First-principles data

At the ωB97M-V//r2SCAN+rVV10 level, AlCl3 on β-Si3N4(10-10) with surface coverages of 4.5 NH2/nm² and 4.5 NH/nm² (coverage 0.76 per nm², intact) (remark: not checked against measurements) shows a binding energy relative to ½ Al2Cl6 (negative = more stable than ½ Al2Cl6) of -2.07 eV.

At the BEEF-vdW on rescaled rev-vdW-DF2 geometries level, the C adatom on the mixed Ni/Si-terminated NiSi(111) surface (axes b < a < c, 1.3 C atoms/nm², most stable site) (remark: the same calculation in rev-vdW-DF2 missed its lab check on pure metals) shows a chemisorption energy of C for μ_C = E(CH4) − 2 E(H2) (gas-phase references, negative if exothermic) of 1.93 eV.

At the rev-vdW-DF2 on r2SCAN+rVV10 geometries level, one HCl molecule on free-standing nanoporous graphene (one C6 ring removed, 6 edge atoms each passivated by one H) (remark: r2SCAN+rVV10 missed its lab check on the few such cases measured) shows an adsorption energy at the physisorption minimum (negative for binding) of -0.231 eV.

At the r2SCAN+rVV10 level, the reaction GaCl(g) → GaCl* (adsorption of a growth species) on H-covered 2×2 InN(0001) with adsorbed N adatoms (1.30 nm² cell) (remark: not checked against measurements; a bond of the slab itself opens) shows an E_ads (negative for exothermic adsorption) of -1.88 eV.

According to r2SCAN+rVV10 on rescaled rev-vdW-DF2 geometries, Cl adsorbed on Pd(111) (1.7 Cl atoms/nm², most stable site) (remark: the same calculation in rev-vdW-DF2 missed its lab check on pure metals) has an adsorption energy (Cl taken from gaseous HCl minus ½ H2, negative if exothermic) of -1.15 eV.

According to rev-vdW-DF2//r2SCAN+rVV10, AlMe2Cl adsorbed on GaN(0001), with OH on three in four of the top Ga atoms and H2O on the rest (coverage 0.95 per nm², intact) (remark: not checked against measurements; the slab has an unscreened polarization field; the surface is metastable, as it has a lower form) has a ΔE_ads relative to ½ [Al(CH3)2Cl]2(g) of -0.85 eV.

According to r2SCAN+rVV10, AlMe2Cl adsorbed on fluorinated bixbyite In2O3(111), with 10.1 F per nm² (coverage 0.56 per nm², intact) (remark: not checked against measurements; one of several forms of this termination; a bond of the surface opens) has a ΔE_ads relative to ½ [Al(CH3)2Cl]2(g) of -1.79 eV.

At the r2SCAN+rVV10 level, AlMe3 adsorbed on bare α-Al2O3(1-102) (coverage 0.82 per nm², intact) (remark: not checked against measurements) shows an E_ads (vs. ½ Al2Me6) of -2.09 eV.

According to ωB97M-V//r2SCAN+rVV10, the reaction AlCH3(g) → AlCH3* (adsorption of a growth species) on clean AlN(10-10) surface (1.23 nm² cell) (remark: not checked against measurements) has an E_ads (negative for exothermic adsorption) of -2.67 eV.

At the HSE06-D3//r2SCAN+rVV10 level, AlMe2Cl adsorbed on Ge(100)-(2×1), with one SH and one H on each dimer, and every SH on the same side of the row (coverage 0.78 per nm², intact) (remark: not checked against measurements) shows a ΔE_ads relative to ½ [Al(CH3)2Cl]2(g) of -0.42 eV.

At the RPBE on rescaled rev-vdW-DF2 geometries level, atomic C on the Si-terminated PtSi(011) surface (axes b < a < c, 1.3 C atoms/nm², most stable site) (remark: the same calculation in rev-vdW-DF2 missed its lab check on pure metals) shows a chemisorption energy of C for μ_C = E(CH4) − 2 E(H2) (gas-phase references, negative if exothermic) of 3.58 eV.

At the rev-vdW-DF2 level, S adsorbed on Ir(100) (1.7 S atoms/nm², most stable site) (remark: this method missed its lab check on pure metals; the real surface reconstructs, unlike this one) shows a ΔE_S = E(S*) − E(*) − [E(H2S, gas) − E(H2, gas)] of -2.88 eV.